Calculated properties

- zincospiroffite (Zn₂Te₃O₈): Boltzmann equation in r2SCAN Wigner coherence term as a fraction of the total lattice thermal conductivity at 300 K (r2SCAN, Boltzmann transport) 24.00 %, anisotropy factor κ_lat(max)/κ_lat(min) at T = 300 K from the BTE with the r2SCAN meta-GGA 1.50, lattice thermal conductivity along the least conductive direction at 300 K (BTE, r2SCAN) 1.51 W/(m·K), mean relative phonon linewidth at 300 K (BTE, r2SCAN) 3.70 %, average lattice thermal conductivity at 300 K from the Boltzmann transport equation with r2SCAN 1.81 W/(m·K)
- AgCu2SbS4 (I-42m): Boltzmann equation in r2SCAN Wigner coherence term as a fraction of the total lattice thermal conductivity at 300 K (r2SCAN, Boltzmann transport) 8.96 %, mean relative phonon linewidth at 300 K (r2SCAN) 3.3 %
- BiGa2Al(BO3)4 (C2): Boltzmann equation in r2SCAN Wigner coherence term as a fraction of the total lattice thermal conductivity at 300 K (r2SCAN, Boltzmann transport) 7.54 %, anisotropy factor κ_lat(max)/κ_lat(min) at T = 300 K from the BTE with the r2SCAN meta-GGA 1.02, lattice thermal conductivity along the least conductive direction at 300 K (BTE, r2SCAN) 6.20 W/(m·K), mean relative phonon linewidth at 300 K (BTE, r2SCAN) 1.47 %, average κ_L (r2SCAN, 300 K) 6.28 W/(m·K)
- Ag3FeV2O8 (C2/c): Boltzmann equation in r2SCAN Wigner coherence term as a fraction of the total lattice thermal conductivity at 300 K (r2SCAN, Boltzmann transport) 52.23 %
- zircon gadolinium orthovanadate: Boltzmann equation in r2SCAN Wigner coherence term as a fraction of the total lattice thermal conductivity at 300 K (r2SCAN, Boltzmann transport) 4.35 %, mean relative phonon linewidth at 300 K (BTE, r2SCAN) 1.96 %
- AlGaCu₂Se₂S₂ (C2, No. 5): Boltzmann equation in r2SCAN Wigner coherence term as a fraction of the total lattice thermal conductivity at 300 K (r2SCAN, Boltzmann transport) 1.59 %, anisotropy factor κ_lat(max)/κ_lat(min) at T = 300 K from the BTE with the r2SCAN meta-GGA 1.17, lattice thermal conductivity along the least conductive direction at 300 K (BTE, r2SCAN) 5.94 W/(m·K), mean relative phonon linewidth at 300 K (BTE, r2SCAN) 2.56 %, average lattice thermal conductivity at 300 K from the Boltzmann transport equation with r2SCAN 6.37 W/(m·K)
- AlGaCu₂Se₄ (I-4, No. 82): Boltzmann equation in r2SCAN+rVV10 Wigner coherence term as a fraction of the total lattice thermal conductivity at 300 K (r2SCAN, Boltzmann transport) 1.00 %, anisotropy factor κ_lat(max)/κ_lat(min) at T = 300 K from the BTE with the r2SCAN meta-GGA 1.04, lattice thermal conductivity along the least conductive direction at 300 K (BTE, r2SCAN) 7.30 W/(m·K), mean relative phonon linewidth at 300 K (BTE, r2SCAN) 1.60 %, average lattice thermal conductivity at 300 K from the Boltzmann transport equation with r2SCAN 7.49 W/(m·K)
- Zn₂CdTe₃ (Cc, No. 9): Boltzmann equation in r2SCAN+rVV10 Wigner coherence term as a fraction of the total lattice thermal conductivity at 300 K (r2SCAN, Boltzmann transport) 2.03 %, anisotropy factor κ_lat(max)/κ_lat(min) at T = 300 K from the BTE with the r2SCAN meta-GGA 1.14, lattice thermal conductivity along the least conductive direction at 300 K (BTE, r2SCAN) 5.47 W/(m·K), mean phonon Γ/ω (r2SCAN+vdW, 300 K) 1.3 %, average lattice thermal conductivity at 300 K from the Boltzmann transport equation with r2SCAN 5.88 W/(m·K)
- InZn₂CuSe₄ (I-42m, No. 121): Boltzmann equation in r2SCAN+rVV10 Wigner coherence term as a fraction of the total lattice thermal conductivity at 300 K (r2SCAN, Boltzmann transport) 1.83 %, anisotropy factor κ_lat(max)/κ_lat(min) at T = 300 K from the BTE with the r2SCAN meta-GGA 1.00, lattice thermal conductivity along the least conductive direction at 300 K (BTE, r2SCAN) 8.64 W/(m·K), mean relative phonon linewidth at 300 K (BTE, r2SCAN) 1.90 %, average lattice thermal conductivity at 300 K from the Boltzmann transport equation with r2SCAN 8.66 W/(m·K)
- In2SbAs (P-4m2): Boltzmann equation in r2SCAN+rVV10 Wigner coherence term as a fraction of the total lattice thermal conductivity at 300 K (r2SCAN, Boltzmann transport) 0.00 %, mean relative phonon linewidth at 300 K (BTE, r2SCAN) 1.10 %
- MoHf₃N₆ (Cmc2₁, No. 36): Boltzmann equation in r2SCAN Wigner coherence term as a fraction of the total lattice thermal conductivity at 300 K (r2SCAN, Boltzmann transport) 6.21 %, anisotropy factor κ_lat(max)/κ_lat(min) at T = 300 K from the BTE with the r2SCAN meta-GGA 1.68, lattice thermal conductivity along the least conductive direction at 300 K (BTE, r2SCAN) 4.35 W/(m·K), mean relative phonon linewidth at 300 K (BTE, r2SCAN) 1.73 %, average lattice thermal conductivity at 300 K from the Boltzmann transport equation with r2SCAN 6.16 W/(m·K), direction-averaged κ_L (r2SCAN, 300 K, 20 nm grains) 2.45 W/(m·K)
- Zn2Ge3O8 (P4332): Boltzmann equation in r2SCAN Wigner coherence term as a fraction of the total lattice thermal conductivity at 300 K (r2SCAN, Boltzmann transport) 4.70 %, anisotropy factor κ_lat(max)/κ_lat(min) at T = 300 K from the BTE with the r2SCAN meta-GGA 1.00, lattice thermal conductivity along the least conductive direction at 300 K (BTE, r2SCAN) 10.88 W/(m·K), mean relative phonon linewidth at 300 K (BTE, r2SCAN) 1.44 %, average lattice thermal conductivity at 300 K from the Boltzmann transport equation with r2SCAN 10.88 W/(m·K), direction-averaged κ_L (r2SCAN, 300 K, 20 nm grains) 2.31 W/(m·K)
- MoMg₃O₆ (R3, No. 146): Boltzmann equation in r2SCAN Wigner coherence term as a fraction of the total lattice thermal conductivity at 300 K (r2SCAN, Boltzmann transport) 6.99 %, anisotropy factor κ_lat(max)/κ_lat(min) at T = 300 K from the BTE with the r2SCAN meta-GGA 1.10, lattice thermal conductivity along the least conductive direction at 300 K (BTE, r2SCAN) 6.15 W/(m·K), mean relative phonon linewidth at 300 K (r2SCAN) 2.0 %, average κ_L (r2SCAN, 300 K) 6.55 W/(m·K)
- Bi₂Ca₄O₉ (P-3c1, No. 165): Boltzmann equation in r2SCAN Wigner coherence term as a fraction of the total lattice thermal conductivity at 300 K (r2SCAN, Boltzmann transport) 6.82 %, anisotropy factor κ_lat(max)/κ_lat(min) at T = 300 K from the BTE with the r2SCAN meta-GGA 1.16, lattice thermal conductivity along the least conductive direction at 300 K (BTE, r2SCAN) 5.23 W/(m·K), mean relative phonon linewidth at 300 K (BTE, r2SCAN) 1.82 %, average κ_L (r2SCAN, 300 K) 5.79 W/(m·K)
- PbAl₂O₄ (lead aluminate) (Ama2, No. 40): Boltzmann equation in r2SCAN Wigner coherence term as a fraction of the total lattice thermal conductivity at 300 K (r2SCAN, Boltzmann transport) 16.27 %, anisotropy factor κ_lat(max)/κ_lat(min) at T = 300 K from the BTE with the r2SCAN meta-GGA 1.58, lattice thermal conductivity along the least conductive direction at 300 K (r2SCAN) 1.85 W/(m·K), mean relative phonon linewidth at 300 K (BTE, r2SCAN) 2.85 %, average lattice thermal conductivity at 300 K from the Boltzmann transport equation with r2SCAN 2.27 W/(m·K)
- In₂CuAsTe₂ (I-4m2, No. 119): Boltzmann equation in r2SCAN+rVV10 Wigner coherence term as a fraction of the total lattice thermal conductivity at 300 K (r2SCAN, Boltzmann transport) 1.00 %, ratio of the largest to the smallest principal lattice thermal conductivity at 300 K in r2SCAN with van der Waals interactions 1.5, lowest directional κ_L at 300 K (r2SCAN+vdW) 6.48 W/(m·K), mean phonon Γ/ω (r2SCAN+vdW, 300 K) 1.4 %, average lattice thermal conductivity at 300 K from the Boltzmann transport equation with r2SCAN 8.65 W/(m·K)
- InZn₃CuS₅ (P1, No. 1): Boltzmann equation in r2SCAN+rVV10 Wigner coherence term as a fraction of the total lattice thermal conductivity at 300 K (r2SCAN, Boltzmann transport) 1.56 %, anisotropy factor κ_lat(max)/κ_lat(min) at T = 300 K from the BTE with the r2SCAN meta-GGA 1.15, lattice thermal conductivity along the least conductive direction at 300 K (BTE, r2SCAN) 11.73 W/(m·K), mean phonon Γ/ω (r2SCAN+vdW, 300 K) 1.5 %, average lattice thermal conductivity at 300 K from the Boltzmann transport equation with r2SCAN 12.53 W/(m·K)
- Al₂MgSiN₄ (I-42m, No. 121): Boltzmann equation in r2SCAN Wigner coherence term as a fraction of the total lattice thermal conductivity at 300 K (r2SCAN, Boltzmann transport) 0.15 %, anisotropy factor κ_lat(max)/κ_lat(min) at T = 300 K from the BTE with the r2SCAN meta-GGA 1.06, lattice thermal conductivity along the least conductive direction at 300 K (BTE, r2SCAN) 119.09 W/(m·K), mean relative phonon linewidth at 300 K (BTE, r2SCAN) 0.23 %, average κ_L (r2SCAN, 300 K) 124.0 W/(m·K)
- FeAs₄ (C222₁, No. 20): Boltzmann equation in r2SCAN Wigner coherence term as a fraction of the total lattice thermal conductivity at 300 K (r2SCAN, Boltzmann transport) 0.78 %, anisotropy factor κ_lat(max)/κ_lat(min) at T = 300 K from the BTE with the r2SCAN meta-GGA 1.28, lattice thermal conductivity along the least conductive direction at 300 K (BTE, r2SCAN) 10.05 W/(m·K), mean relative phonon linewidth at 300 K (BTE, r2SCAN) 0.43 %, average κ_L (r2SCAN, 300 K) 11.1 W/(m·K)
- AlGaCu₂S₄ (I-4, No. 82): Boltzmann equation in r2SCAN Wigner coherence term as a fraction of the total lattice thermal conductivity at 300 K (r2SCAN, Boltzmann transport) 1.43 %, anisotropy factor κ_lat(max)/κ_lat(min) at T = 300 K from the BTE with the r2SCAN meta-GGA 1.05, lattice thermal conductivity along the least conductive direction at 300 K (BTE, r2SCAN) 7.97 W/(m·K), mean relative phonon linewidth at 300 K (BTE, r2SCAN) 2.66 %, average κ_L (r2SCAN, 300 K) 8.22 W/(m·K)
- ordered Mg₀.₇₅Cd₀.₂₅S (P-43m, No. 215): Boltzmann equation in r2SCAN Wigner coherence term as a fraction of the total lattice thermal conductivity at 300 K (r2SCAN, Boltzmann transport) 1.81 %, anisotropy factor κ_lat(max)/κ_lat(min) at T = 300 K from the BTE with the r2SCAN meta-GGA 1.00, lattice thermal conductivity along the least conductive direction at 300 K (BTE, r2SCAN) 12.88 W/(m·K), mean relative phonon linewidth at 300 K (BTE, r2SCAN) 0.93 %, average κ_L (r2SCAN, 300 K) 12.9 W/(m·K)
- Hf2AlN MAX phase (P63/mmc): Boltzmann equation in r2SCAN+rVV10 Wigner coherence term as a fraction of the total lattice thermal conductivity at 300 K (r2SCAN, Boltzmann transport) 0.24 %, mean relative phonon linewidth at 300 K (BTE, r2SCAN) 0.61 %
- CdBeGe₂As₄ (I-4, No. 82): Boltzmann equation in r2SCAN Wigner coherence term as a fraction of the total lattice thermal conductivity at 300 K (r2SCAN, Boltzmann transport) 0.32 %, anisotropy factor κ_lat(max)/κ_lat(min) at T = 300 K from the BTE with the r2SCAN meta-GGA 1.25, lattice thermal conductivity along the least conductive direction at 300 K (BTE, r2SCAN) 12.10 W/(m·K), mean relative phonon linewidth at 300 K (BTE, r2SCAN) 0.56 %, average κ_L (r2SCAN, 300 K) 14.2 W/(m·K)
- SnCdCu₂Te₃S (Cm, No. 8): Boltzmann equation in r2SCAN Wigner coherence term as a fraction of the total lattice thermal conductivity at 300 K (r2SCAN, Boltzmann transport) 1.82 %, anisotropy factor κ_lat(max)/κ_lat(min) at T = 300 K from the BTE with the r2SCAN meta-GGA 1.30, lattice thermal conductivity along the least conductive direction at 300 K (BTE, r2SCAN) 3.38 W/(m·K), mean relative phonon linewidth at 300 K (BTE, r2SCAN) 2.25 %, average lattice thermal conductivity at 300 K from the Boltzmann transport equation with r2SCAN 3.90 W/(m·K)
- LiSbO3 (R3c): Boltzmann equation in r2SCAN Wigner coherence term as a fraction of the total lattice thermal conductivity at 300 K (r2SCAN, Boltzmann transport) 2.06 %, anisotropy factor κ_lat(max)/κ_lat(min) at T = 300 K from the BTE with the r2SCAN meta-GGA 1.43, lattice thermal conductivity along the least conductive direction at 300 K (r2SCAN) 15.6 W/(m·K), mean relative phonon linewidth at 300 K (BTE, r2SCAN) 1.16 %, average lattice thermal conductivity at 300 K from the Boltzmann transport equation with r2SCAN 17.88 W/(m·K)
- ordered MgSe₀.₇₅S₀.₂₅ (R3m, No. 160): Boltzmann equation in r2SCAN+rVV10 Wigner coherence term as a fraction of the total lattice thermal conductivity at 300 K (r2SCAN, Boltzmann transport) 1.03 %, anisotropy factor κ_lat(max)/κ_lat(min) at T = 300 K from the BTE with the r2SCAN meta-GGA 1.49, lattice thermal conductivity along the least conductive direction at 300 K (BTE, r2SCAN) 12.16 W/(m·K), mean relative phonon linewidth at 300 K (BTE, r2SCAN) 0.75 %, average lattice thermal conductivity at 300 K from the Boltzmann transport equation with r2SCAN 16.16 W/(m·K), mean phonon thermal conductivity κ_ph at 300 K and 20 nm grain size calculated using r2SCAN with van der Waals corrections 4.21 W/(m·K)
- LuMn2O5 (Pbam): Boltzmann equation in r2SCAN Wigner coherence term as a fraction of the total lattice thermal conductivity at 300 K (r2SCAN, Boltzmann transport) 5.65 %, mean relative phonon linewidth at 300 K (BTE, r2SCAN) 1.42 %
- AlZnAsS (R3m, No. 160): Boltzmann equation in r2SCAN Wigner coherence term as a fraction of the total lattice thermal conductivity at 300 K (r2SCAN, Boltzmann transport) 0.56 %, anisotropy factor κ_lat(max)/κ_lat(min) at T = 300 K from the BTE with the r2SCAN meta-GGA 1.00, lattice thermal conductivity along the least conductive direction at 300 K (BTE, r2SCAN) 17.53 W/(m·K), mean relative phonon linewidth at 300 K (BTE, r2SCAN) 0.99 %, average κ_L (r2SCAN, 300 K) 17.55 W/(m·K)
- Bi2AsS2 (C2/m): Boltzmann equation in r2SCAN+rVV10 Wigner coherence term as a fraction of the total lattice thermal conductivity at 300 K (r2SCAN, Boltzmann transport) 5.60 %, anisotropy factor κ_lat(max)/κ_lat(min) at T = 300 K from the BTE with the r2SCAN meta-GGA 2.96, lattice thermal conductivity along the least conductive direction at 300 K (BTE, r2SCAN) 1.18 W/(m·K), mean relative phonon linewidth at 300 K (BTE, r2SCAN) 3.15 %, isotropically averaged lattice contribution to the thermal conductivity at 300 K (vdW-corrected r2SCAN) 2.01 W/(m·K)
- AlF₃ (aluminum trifluoride) (Cmcm, No. 63): Boltzmann equation in r2SCAN Wigner coherence term as a fraction of the total lattice thermal conductivity at 300 K (r2SCAN, Boltzmann transport) 8.51 %, anisotropy factor κ_lat(max)/κ_lat(min) at T = 300 K from the BTE with the r2SCAN meta-GGA 1.54, lattice thermal conductivity along the least conductive direction at 300 K (BTE, r2SCAN) 8.71 W/(m·K), mean relative phonon linewidth at 300 K (BTE, r2SCAN) 1.18 %, average κ_L (r2SCAN, 300 K) 10.73 W/(m·K) [experiment: AlF3 (phase not stated): thermal conductivity 0.31 W/(m K) (cross-plane, 0.194-0.544 um film on sapphire)]
- α-Zn₂BaAs₂ (Pnma, No. 62): Boltzmann equation in r2SCAN Wigner coherence term as a fraction of the total lattice thermal conductivity at 300 K (r2SCAN, Boltzmann transport) 7.35 %, anisotropy factor κ_lat(max)/κ_lat(min) at T = 300 K from the BTE with the r2SCAN meta-GGA 1.70, lattice thermal conductivity along the least conductive direction at 300 K (BTE, r2SCAN) 1.73 W/(m·K), mean relative phonon linewidth at 300 K (BTE, r2SCAN) 1.93 %, average κ_L (r2SCAN, 300 K) 2.2 W/(m·K)
- CdCu₂GeTe₂Se₂ (C2, No. 5): Boltzmann equation in r2SCAN+rVV10 Wigner coherence term as a fraction of the total lattice thermal conductivity at 300 K (r2SCAN, Boltzmann transport) 2.32 %, anisotropy factor κ_lat(max)/κ_lat(min) at T = 300 K from the BTE with the r2SCAN meta-GGA 1.18, lattice thermal conductivity along the least conductive direction at 300 K (BTE, r2SCAN) 3.37 W/(m·K), mean relative phonon linewidth at 300 K (BTE, r2SCAN) 2.43 %, isotropically averaged lattice contribution to the thermal conductivity at 300 K (vdW-corrected r2SCAN) 3.73 W/(m·K)